{"compound": "4H-SiC", "space_group": "P63mc", "system": "Si on C's site next to interstitial O, on the quasi-cubic site of C, net spin 1 μB at charge +1 and 0 μB at charge 0", "method": "r2SCAN", "remark": "one charge is never the lowest (negative U); such energies were too low in their lab check", "vertical emission energy for radiative capture of an electron by the defect in charge state +1 [eV]": 1.02, "E_abs for electron photoemission to the conduction band from q = 0 (vertical) [eV]": 2.43, "vertical emission energy for radiative hole capture at charge state 0 [eV]": 0.18, "vertical optical transition energy for hole ionization at q = +1 [eV]": 1.59}
{"compound": "magnesium oxide", "system": "Cu-for-Mg substitution, net spin 1 μB at charge 0 and 0 μB at charge -1", "method": "r2SCAN", "remark": "such energies were too low in their lab check", "vertical emission energy for radiative capture of an electron by the defect in charge state 0 [eV]": 1.28, "E_abs for electron photoemission to the conduction band from q = -1 (vertical) [eV]": 3.87, "vertical emission energy for radiative hole capture at charge state -1 [eV]": 1.82, "vertical optical transition energy for hole ionization at q = 0 [eV]": 4.41}
{"compound": "boron nitride", "space_group": "F-43m, no. 216", "system": "Fe-for-B substitution, net spin 4 μB at charge +1 and 5 μB at charge 0, in a metastable form at charge +1", "method": "HSE06", "remark": "a lower electronic state was found; such energies were too low in their lab check", "vertical emission energy for radiative capture of an electron by the defect in charge state +1 [eV]": 4.88, "E_abs for electron photoemission to the conduction band from q = 0 (vertical) [eV]": 5.72, "vertical emission energy for radiative hole capture at charge state 0 [eV]": 0.06, "vertical optical transition energy for hole ionization at q = +1 [eV]": 0.91}
{"compound": "monoclinic ZrO2", "space_group": "P21/c", "system": "As on Zr's site, net spin 0 μB at charge +1 and 1 μB at charge 0", "method": "HSE06", "remark": "one charge is never the lowest (negative U); such energies were too low in their lab check", "vertical emission energy for radiative capture of an electron by the defect in charge state +1 [eV]": 0.39, "E_abs for electron photoemission to the conduction band from q = 0 (vertical) [eV]": 4.48}
{"compound": "bixbyite indium oxide", "space_group": "Ia-3, no. 206", "system": "Mg-for-In substitution, on the In site with 6 O neighbours at a mean 2.19 Å, net spin 2 μB at charge +1 and 1 μB at charge 0", "method": "HISS", "remark": "the same atoms are lower as another defect; such values missed their lab check", "vertical emission energy for radiative capture of an electron by the defect in charge state +1 [eV]": 1.20}
{"compound": "alpha-alumina", "space_group": "R-3c, no. 167", "system": "Al interstitial, net spin 1 μB at charge +2 and 0 μB at charge +1", "method": "DD-r²SCAN", "remark": "one charge is never the lowest (negative U); such values missed their lab check", "vertical emission energy for radiative capture of an electron by the defect in charge state +2 [eV]": 0.71, "E_abs for electron photoemission to the conduction band from q = +1 (vertical) [eV]": 4.71, "vertical emission energy for radiative hole capture at charge state +1 [eV]": 5.44, "vertical optical transition energy for hole ionization at q = +2 [eV]": 9.44}
{"compound": "silicon", "system": "Ge–Fe complex (Ge_Si–Fe_i), net spin 3 μB at charge +1 and 2 μB at charge 0", "method": "r2SCAN", "remark": "the pair isn't bound at some charges; such energies were too low in their lab check", "vertical emission energy for radiative capture of an electron by the defect in charge state +1 [eV]": 0.52, "E_abs for electron photoemission to the conduction band from q = 0 (vertical) [eV]": 0.68, "vertical emission energy for radiative hole capture at charge state 0 [eV]": 0.09, "vertical optical transition energy for hole ionization at q = +1 [eV]": 0.25}
{"compound": "beta-gallium oxide", "system": "S–vacancy complex (S_O–V_O), on the O site with 3 Ga neighbours at a mean 1.91 Å and the O site with 4 Ga neighbours at a mean 2.01 Å, net spin 1 μB at charge +3 and 0 μB at charge +2", "method": "HSE06", "remark": "one charge is never the lowest (negative U); the same atoms are lower as another defect; the pair isn't bound at some charges; such energies were too low in their lab check", "vertical emission energy for radiative capture of an electron by the defect in charge state +3 [eV]": 2.35}
{"compound": "ordered Hf0.5Zr0.5O2", "space_group": "Pc, no. 7", "system": "Sr-for-Hf substitution, net spin 1 μB at charge -1 and 0 μB at charge -2", "method": "HSE06", "remark": "one charge is never the lowest (negative U); such energies were too low in their lab check", "vertical emission energy for radiative capture of an electron by the defect in charge state -1 [eV]": 2.93}
{"compound": "gallium phosphide", "system": "Hg-for-Ga substitution, net spin 1 μB at charge 0 and 0 μB at charge -1", "method": "HISS", "remark": "such values missed their lab check", "vertical emission energy for radiative capture of an electron by the defect in charge state 0 [eV]": 2.15, "vertical optical transition energy for hole ionization at q = 0 [eV]": 0.39}
{"compound": "baddeleyite-type hafnium oxide", "system": "C–vacancy complex (C_O–V_O), on the O site with 4 Hf neighbours at a mean 2.20 Å and the O site with 3 Hf neighbours at a mean 2.08 Å, net spin 0 μB at charge 0 and 1 μB at charge -1", "method": "HISS", "remark": "the host also self-traps holes; such values missed their lab check", "vertical emission energy for radiative hole capture at charge state -1 [eV]": 4.03, "vertical optical transition energy for hole ionization at q = 0 [eV]": 6.29}
{"compound": "beta-silicon nitride", "space_group": "P63/m, no. 176", "system": "Tc-for-Si substitution, net spin 3 μB at charge -4 and 2 μB at charge -5", "method": "r2SCAN", "remark": "one charge is never the lowest (negative U); an unsure charge correction; such energies were too low in their lab check", "vertical emission energy for radiative capture of an electron by the defect in charge state -4 [eV]": 0.33, "E_abs for electron photoemission to the conduction band from q = -5 (vertical) [eV]": 1.57, "vertical emission energy for radiative hole capture at charge state -5 [eV]": 3.42, "vertical optical transition energy for hole ionization at q = -4 [eV]": 4.66}
{"compound": "cubic diamond (carbon)", "system": "substitutional Cd, net spin 1 μB at charge -1 and 0 μB at charge -2", "method": "HSE06", "remark": "such energies were too low in their lab check", "vertical emission energy for radiative capture of an electron by the defect in charge state -1 [eV]": 1.71, "E_abs for electron photoemission to the conduction band from q = -2 (vertical) [eV]": 1.92, "vertical emission energy for radiative hole capture at charge state -2 [eV]": 3.37, "vertical optical transition energy for hole ionization at q = -1 [eV]": 3.59}
{"compound": "α-quartz silica", "system": "Mg–vacancy complex (Mg_Si–V_O), net spin 1 μB at charge -1 and 0 μB at charge -2, in a metastable form at charge -2", "method": "HSE06", "remark": "such energies were too low in their lab check", "vertical emission energy for radiative capture of an electron by the defect in charge state -1 [eV]": 0.63, "E_abs for electron photoemission to the conduction band from q = -2 (vertical) [eV]": 4.19, "vertical emission energy for radiative hole capture at charge state -2 [eV]": 3.63, "vertical optical transition energy for hole ionization at q = -1 [eV]": 7.19}
{"compound": "anatase TiO2", "space_group": "I41/amd", "system": "Cr on Ti's site, net spin 1 μB at charge +1 and 2 μB at charge 0", "method": "DD-r²SCAN", "remark": "such values missed their lab check", "vertical emission energy for radiative capture of an electron by the defect in charge state +1 [eV]": 1.42, "E_abs for electron photoemission to the conduction band from q = 0 (vertical) [eV]": 3.69}
{"compound": "gallium nitride", "system": "P–F complex (P_N–F_i), net spin 1 μB at charge 0 and 0 μB at charge -1", "method": "HSE06", "remark": "one charge is never the lowest (negative U); such energies were too low in their lab check", "vertical emission energy for radiative capture of an electron by the defect in charge state 0 [eV]": 1.03, "E_abs for electron photoemission to the conduction band from q = -1 (vertical) [eV]": 2.70, "vertical emission energy for radiative hole capture at charge state -1 [eV]": 0.51, "vertical optical transition energy for hole ionization at q = 0 [eV]": 2.19}